DFT results

hybrid DFT (HSE06) gives a missing zinc atom ($\mathrm{v_{Zn}}$) in zinc(II) oxide (charge 0, spin 1, about Cs symmetry, nucleus: Zn with 4 O at 1.93 to 2.01 Å, 2.01 Å from the atom with the most spin, mean of 2 alike) (remark: the isotropic part lacks core polarization) an isotropic hyperfine coupling constant of ⁶⁷Zn of -9.06 MHz and a ⁶⁷Zn anisotropic hyperfine constant b (A∥ = a + 2b) of 1.09 MHz.